First-principles data

* reaction TaCl₅* → TaCl₄* + Cl* on Al-terminated Al₃Ta(110) precovered with 7.2 Cl per nm², 1.4 nm² cell: rev-vdW-DF2 (remark: this method missed its lab check on clean surfaces' barriers; the barrier may be far too high, as the path may not begin at the reactant's lowest pose; the surface itself rearranges; counts from the reactant's rearranged layer; may include a further rebuilding of the surface; DFT didn't follow the whole path) E_TS relative to the gas-phase reactant 0.55 eV
* the reaction CH3CH2OH* → CH3CHOH* + H* on Ru(0001) precovered with 2.9 CH2CHCH2 per nm², 1.02 nm² cell: optB88-vdW//rev-vdW-DF2 (remark: the same calculation in rev-vdW-DF2 missed its lab check on clean surfaces' barriers; any barrier to entering the layer is left out) E_TS relative to the gas-phase reactant 0.25 eV
* reaction Ir(MeCp)(cod)* → Ir(cyclo[C(CH2)CHCHCHCH])(cod)* + H* on Ir(211) precovered with 7.7 CO per nm², 1.82 nm² cell, cod: 1,5-cyclooctadiene: RPBE//rev-vdW-DF2 (remark: any barrier to entering the layer is left out) E_TS relative to the gas-phase reactant 2.13 eV
* dissociation of adsorbed HCOOH into adsorbed HCO and OH on Mo(321) with 1.2 ethylbenzene (PhEt) molecules per nm² already adsorbed, 1.67 nm² cell, PhEt: ethylbenzene: RPBE//rev-vdW-DF2 (remark: any barrier to entering the layer is left out) E_TS relative to the gas-phase reactant -0.54 eV
* AlH₂(acac)* → AlH₂* + acac* step on the Al-terminated (100) facet of NiAl, acac: acetylacetonate: rev-vdW-DF2 (remark: this method missed its lab check) E_TS relative to the gas-phase reactant -2.76 eV
* SiH₂I₂* → SiHI₂* + H* on Br-precovered, Si-terminated tetragonal MoSi₂(112) (6.5 Br/nm²), 1.24 nm² cell: RPBE//rev-vdW-DF2 (remark: the layer has a lower arrangement that the search missed; the surface itself rearranges; the layer rearranges into a higher form than its reference, and a lower one may exist) E_TS relative to the gas-phase reactant 2.80 eV
* surface reaction H₂O(ads) → OH(ads) + H(ads) on Rh(211) precovered with 1.7 ethylcyclopentadienyl groups per nm², 1.78 nm² cell: optB88-vdW//rev-vdW-DF2 (remark: the same calculation in rev-vdW-DF2 missed its lab check on clean surfaces' barriers; any barrier to entering the layer is left out) E_TS relative to the gas-phase reactant 0.15 eV
* reaction Ti(N(CH3)2)3(Cp)* → Ti(cyclo[CCHCHCHCH])(N(CH3)2)3* + H* on Si/Ti-terminated C54-TiSi2(131) (axes a < b < c): r²SCAN+rVV10//rev-vdW-DF2 (remark: the same calculation in rev-vdW-DF2 missed its lab check; the barrier may be too low, as DFT didn't follow the whole path) E_TS relative to the gas-phase reactant -2.01 eV
* WOF₄* → WF₄* + O* on Cl-precovered, Si-terminated tetragonal WSi₂(112) (6.4 Cl/nm²), 1.24 nm² cell: optB88-vdW//rev-vdW-DF2 (remark: the same calculation in rev-vdW-DF2 missed its lab check on clean surfaces' barriers; the layer has a lower arrangement that the search missed; the saddle has no imaginary mode on a rigid slab; the surface itself rearranges; may include a further rebuilding of the surface) E_TS relative to the gas-phase reactant 1.11 eV
* reaction NiCp(NO)* → Ni(cyclo[CCHCHCHCH])(NO)* + H* on Ni/Si-terminated NiSi(111) precovered with 2.6 N(CH3)2 per nm², 1.16 nm² cell: RPBE//rev-vdW-DF2 (remark: the layer rearranges into a higher form than its reference, and a lower one may exist; a lower path may have been missed) E_TS relative to the gas-phase reactant 1.92 eV
* the reaction Ru(chd)(CO)3* → Ru(CO)3* + chd* on Al-terminated RuAl(100) precovered with 4.3 C2H5 per nm², 1.61 nm² cell, chd: 1,3-cyclohexadiene: RPBE//rev-vdW-DF2 (remark: any barrier to entering the layer is left out) E_TS relative to the gas-phase reactant 2.68 eV
* the reaction ScCp2Cl* → Sc(cyclo[CCHCHCHCH])CpCl* + H* on Al/Sc-terminated Al3Sc(111) precovered with 6.9 Cl per nm², 2.03 nm² cell: RPBE//rev-vdW-DF2 (remark: any barrier to entering the layer is left out) E_TS relative to the gas-phase reactant 2.51 eV